First-principles data

[r²SCAN+rVV10] rhombohedral GeSc2Te4 (R-3m, rhombohedral): near-Fermi-level density of states (DOS, window half-width ≈ 0.2 eV) = 0.745 states/eV per atom